We ran HISS on oxygen-vacancy–hydrogen complex near the interface of an amorphous Al2O3 film on amorphous InGaZnO4 (1.4 Å from interface 2 on the amorphous Al2O3 side) (remark: one site in one model; not checked against measurements) and found that its binding energy (positive if bound) relative to a free H atom (charge +1 before and after) is 4.20 eV.
When B at the Σ9 (114)[1-10] symmetric tilt grain boundary in fcc Ir (one solute atom per 1.25 nm²) is calculated with RPBE (remark: the same calculation in r2SCAN missed its lab check), the segregation energy from an interstitial site in bulk Ir (negative if bound) (most stable site) is -1.56 eV.
When Si(nPr)(OMe)3 adsorbed on bare α-MoO3(010) (molecular adsorption, coverage 0.77 nm⁻²) is calculated with HSE06-D3//r2SCAN+rVV10 (remark: not checked against measurements; at best metastable, as a reacted form is lower in r2SCAN+rVV10), the adsorption energy (negative if bound) is -0.58 eV.
When PH3 adsorbed on Ge(100)-2×1:H, with a single H on every dimer atom (10 Pa gas pressure, 1.28 nm² cell) is calculated with transition-state theory on rev-vdW-DF2//r2SCAN+rVV10 (remark: not checked against measurements), the log10 of the equilibrium fractional coverage by the intact molecule, ignoring reactions (250 °C) is -8.7.
We ran PBE0-D3(BJ)//ωB97X-D3(BJ) on the electron-attachment-induced dissociation of Si2F6 gas into the SiF3⁻ anion and neutral SiF3 (parent molecule: hexafluorodisilane) (remark: not checked against measurements) and found that its thermochemical threshold energy at 0 K is 1.24 eV.
When an extra Rh atom in amorphous Ru37Ta37N26 (relaxed from the largest voids, mean over sites) is calculated with r²SCAN (remark: a learned potential made the glass), the Bader charge of Rh (at rest) is -0.52 e, the Bader volume of Rh (at rest) is 16.8 Å³, the magnetic moment of Rh (at rest) is 0.0 μB and the distance from Rh to its nearest atom (at rest) is 2.25 Å.
When amorphous indium zinc oxide with In:Zn = 2:1 is calculated with DD-PBE0 (remark: a learned potential made the glass), the electronic dielectric constant is 4.06.
When anion dissociation (ClOF⁻ → ClF⁻ + O, gas phase) is calculated with ωB97M-V//ωB97X-D3(BJ) (remark: not checked against measurements), the dissociation energy at 0 K is 2.30 eV.
We ran HSE06-D3(BJ) on r2SCAN+rVV10 geometries on a 4-layer stack of MoS2 in AbA BcB AbA BaB stacking (sites lettered from the bottom, anions in capitals) (remark: not checked against measurements) and found that its electrostatic potential step (vacuum above minus below) is 0.8 mV and its out-of-plane 2D polarization (positive upward) is 0.007 pC/m.
When one Ta atom on a free-standing InSe monolayer missing one Se atom from its upper face (in the ground-state configuration) is calculated with r2SCAN+rVV10 (remark: a lower state that displaces an atom of the sheet isn't counted), the height above the sheet's mid-plane is 1.19 Å, the Bader charge of Ta is 0.88 e, the Hirshfeld moment of Ta is 0.66 μB, the net spin moment is 1 μB, the shortest Ta-In distance is 2.64 Å and the shortest Ta-Se distance is 2.75 Å.
When the band of the O-H stretch of hydrogen-bonded OH bonded to Si (2 modes per cell) at the reacting site after the step O-H* + Si(nPr)(OMe)3 → O-Si(nPr)(OMe)2* + MeOH on a-SiO2 (4.1 OH/nm²) (cell area 1.5 nm²) is calculated with r2SCAN+rVV10 (remark: not checked against measurements; one small patch, and a learned potential made the glass; the product may have lower forms), the infrared intensity (per cell, field normal to the surface) is 400 km/mol.
When a C atom (in C6H16HfN2; bonded to 3 H and N; C-N 1.47 Å) of the adsorbed product of the step O-H* + O-Hf(NEtMe)3* → (O)2Hf(NEtMe)2* + HNEtMe (earlier: Hf(NEtMe)4 binds at O-H and loses NEtMe as HNEtMe) on hydroxylated (-111) surface of monoclinic HfO2 with 2.3 terminal and 2.3 bridging OH groups per nm² (θ = 0.76 nm⁻²) is calculated with HSE06 ΔSCF on r2SCAN+rVV10 geometries (remark: not checked against measurements; the product may have lower forms), the core-level C 1s binding-energy shift (relative to C bonded to 3 H and N in gaseous Hf(NEtMe)4) is -0.94 eV.
We ran ωB97M-V/SMD//B3LYP-D4 on the aqueous cleavage of the Ge-O bond of GeH2(GeH3)-OH (a cluster model of germanium) by HF2⁻ (3 further explicit waters, etchant at 1 mol/L, associative path) (remark: this method missed its lab check; rough, as its top isn't a saddle) and found that its gas-phase electronic part of the Gibbs energy barrier at 25 °C is -3.3 kJ/mol, its continuum solvation part of the Gibbs energy barrier at 25 °C is 5.7 kJ/mol, its zero-point part of the Gibbs energy barrier at 25 °C is 4.9 kJ/mol, its thermal enthalpy part of the Gibbs energy barrier at 25 °C is 2.5 kJ/mol and its entropic (-TΔS) part of the Gibbs energy barrier at 25 °C is 45.0 kJ/mol.
We ran HSE06 on r2SCAN geometries on substitutional Rh on the Si site at the 30° Shockley partial dislocation in Si (Fd-3m) (Burgers vector 1/6⟨112⟩, line along ⟨110⟩, glide plane (111), core structure: glide set, with its core atoms paired along the line, one defect per 15.4 Å of line) (remark: the same calculation in r2SCAN missed its lab check) and found that its binding energy to the dislocation (positive if they attract, Fermi level 0.16 eV above the valence band) is 0.22 eV and its binding energy to the dislocation (positive if they attract, Fermi level 1.11 eV above the valence band) is 1.11 eV.
When gaseous Bi(NH2)⁻ (doublet, anion of: amidobismuth) is calculated with ωB97X-D3(BJ), the Bi-N distance is 2.208 Å.
We ran r2SCAN+rVV10//rev-vdW-DF2 on CH3F adsorbed on θ-CuAl2(001) with Al termination (remark: the same calculation in rev-vdW-DF2 missed its lab check on binding energies) and found that its harmonic free energy of adsorption at 10 Pa (200 °C) is 0.71 eV, its harmonic free energy of adsorption at 10 Pa (300 °C) is 0.91 eV and its harmonic free energy of adsorption at 10 Pa (400 °C) is 1.10 eV.
When Mo3B2 (P4/mbm) (r2SCAN-optimized geometry) is calculated with r2SCAN + spin-orbit coupling + Boltzmann transport with a constant mean free path (remark: the same calculation in r2SCAN missed its lab check), the ordinary weak-field Hall coefficient at 295 K (negative if electron-like) (field along a) is -1.15 ×10⁻¹⁰ m³/C, the ordinary weak-field Hall coefficient at 295 K (negative if electron-like) (field along c) is -1.05 ×10⁻¹⁰ m³/C and the ordinary weak-field Hall coefficient at 295 K (negative if electron-like) (averaged over directions) is -1.11 ×10⁻¹⁰ m³/C.
We ran r2SCAN+rVV10//rev-vdW-DF2 on cyclo-C(C)CCHCHCH adsorbed on Rh(111) (remark: the same calculation in rev-vdW-DF2 missed its lab check; the slab's lower magnetic state isn't used) and found that its formation energy (against CH4(g) and H2(g)) is 7.46 eV.
When gaseous Ni(NMe2)2⁺ (doublet, cation of: bis(dimethylamido)nickel) is calculated with ωB97X-D3(BJ) (remark: a ground state's spin is unsure), the zero-point energy is 4.416 eV.
We ran GGA-PBEsol on TiO2 crystallized in the anatase phase (-1% biaxially strained (112) film, C2/c structure, axes as in the parent anatase cell, a ≤ b, single-domain fixed-strain response at 0 K) (remark: the same calculation in r2SCAN+rVV10 missed its lab check) and found that its mean static permittivity is 49.8, its static permittivity normal to the film is 57.2, its static permittivity along a is 60.2, its static permittivity along b is 60.2 and its static permittivity along c is 29.0.
We ran LDA on r2SCAN+rVV10 geometries on a freestanding (001)-oriented HfO2 thin film 6 cation layers thick, cut from the ferroelectric orthorhombic Pca2_1 phase (polar axis c, 1×2 cell, with 2 × (OH⁻ added on the positive face and H⁺ added on the negative face), doped with 1 Al for Hf and 1 interstitial H per 52 Å² cell, dopants in the outermost cation layer at the polarization's positive face) (remark: not checked against measurements; sensitive to the arrangement of H) and found that its change on doping in the vacuum-level step (polarization's positive face minus polarization's negative face) is -0.29 eV.
When substitutional Ru on the Ge site in argutite (GeO2) (charge-state-specific ground-state geometry) is calculated with HSE (remark: the supercell may bias an open shell's anisotropy; not checked against measurements), the change in formation energy at a hydrostatic volume change of -1.5% (charge 0) is 91 meV, the change in formation energy at a hydrostatic volume change of +1.5% (charge 0) is -84 meV, the change in formation energy at -2% biaxial strain in the (001) plane (charge 0) is 81 meV, the change in formation energy at +2% biaxial strain in the (001) plane (charge 0) is -22 meV, the change in formation energy at -1% strain under uniaxial stress along [100] (charge 0) is 7 meV and the change in formation energy at +1% strain under uniaxial stress along [100] (charge 0) is -7 meV.
We ran optB88-vdW//rev-vdW-DF2 on the reaction RuO(C6H6)* → RuO* + C6H6* on Ru(10-11) (remark: the same calculation in rev-vdW-DF2 missed its lab check; close to its periodic image, so may depend on the cell's size) and found that its activation barrier from the adsorbed reactant is 0.14 eV.
When rutile-phase TiO2 containing 2 La in place of Ti and 1 vacant O site per 8 formula units (lowest-energy configuration sampled, (110) thin film at 0% biaxial epitaxial strain, space group P1, axes referred to ideal rutile with a ≤ b, monodomain at 0 K and constant strain) is calculated with GGA-PBEsol (remark: the same calculation in r2SCAN+rVV10 missed its lab check; the rutile cell is partly reconstructed; for one orientation of the dopants; undoped rutile TiO2 comes out much too soft), the permittivity between fields of ±1 MV/cm (normal to the film) is 13.9, the polarization induced by 1 MV/cm (normal to the film) is 1.14 μC/cm² and the energy density stored at 1 MV/cm (normal to the film) is 0.57 J/cm³.
We ran LAK on r2SCAN geometries on an O atom (bonded to 1 In and 2 Ga; 3.90 Å from the defect) at an O vacancy (charge 0; the missing O was bonded to 4 In; nearest metals In at 1.9 Å, In at 2.1 Å, In at 2.2 Å, Ga at 3.3 Å and In at 3.6 Å) in amorphous In-Ga oxide (In:Ga = 1:2) (remark: such values missed their lab check; a learned potential made the glass) and found that its quadrupole coupling C_Q of ¹⁷O is 5.61 MHz.
When PF on the Si-terminated PtSi(011) surface (axes b < a < c) is calculated with rev-vdW-DF2, the net Bader charge on the adsorbate is -0.36 e, the work function change on adsorption (one adsorbate per 1.58 nm²) is 0.01 eV and the highest harmonic wavenumber of the adsorbate is 696 cm-1.
We ran HSE06 on r2SCAN geometries on P-4m2 Si3Ge with 7.5×10²⁰ Al atoms/cm³ occupying 2.08% of the Si positions (ordered alloy, periodic array of neutral dopants, site beside 2 Si and 2 Ge, at the undoped r2SCAN lattice, site symmetry mm2, no spin-orbit coupling) (remark: this method missed its lab check; another form is close in energy, and other methods may prefer it) and found that its optical effective mass (undoped host with as many holes in rigid bands) is 0.348 m_e and its unscreened plasma energy (undoped host with as many holes in rigid bands) is 1.73 eV.
We ran r2SCAN+rVV10 on the etch step *WOCl + *Cl → WOCl2(g) (the W is an adatom, and takes Cl from the terrace) on W(110) with 3.5 Cl per nm² on its terrace (1.13 nm² cell) (remark: not checked against measurements) and found that its reaction energy (to the adsorbed products, before desorption) is 1.10 eV and its reaction energy (to the adsorbed product in its lowest form found) is 0.82 eV.
We ran ωB97M(2)//PBE0-D3(BJ) on the gas-phase reaction LaCp2Cl → LaCp2 + Cl (remark: not checked against measurements) and found that its bond dissociation enthalpy at 298 K is 521.0 kJ/mol.
We ran r²SCAN on the nearest metal to an H on metal at an O vacancy holding one H (charge -1; with two electrons trapped on metals) in amorphous 1:2:1 indium-gallium-zinc oxide (remark: such values missed their lab check; a learned potential made the glass; some sites may ionize in a larger cell; some sites aren't minima in HSE06; some sites include a lasting rearrangement of the glass; most sites are probably less stable than at charge +1) and found that its size of the quadrupole coupling C_Q of ⁷¹Ga (mean over 8 sites where that is Ga) is 22.5 MHz, its size of the quadrupole coupling C_Q of ⁷¹Ga (lowest of 8 sites where that is Ga) is 9.6 MHz, its size of the quadrupole coupling C_Q of ⁷¹Ga (highest of 8 sites where that is Ga) is 34.2 MHz and its scatter (1σ) of the size of the quadrupole coupling C_Q of ⁷¹Ga (over 8 sites where that is Ga) is 7.7 MHz.
When the B-O interstitial pair in Cu (Fm-3m) (supercell of 108 sites, pair distance 3.86 Å, 1 shared host neighbour, B with 6 and O with 6 neighbouring Cu) is calculated with r²SCAN, the change in the relaxation volume on pairing is 0.0 Å³, the largest displacement of a host atom is 0.33 Å, the Bader charge of B is -0.23 e, the shortest B-Cu distance is 1.90 Å, the Bader charge of O is -1.15 e and the shortest O-Cu distance is 1.93 Å.
We ran r2SCAN+rVV10 on SiCl2 adsorbed on bare Mo(110) (coverage 0.89 per nm², intact) (remark: at best metastable, as a reacted form is lower in r2SCAN+rVV10) and found that its shortest bond from adsorbate Si to surface Mo is 2.40 Å, its shortest bond from adsorbate Cl to surface Mo is 2.62 Å and its largest change in Si-Cl bond length on adsorption is 0.156 Å.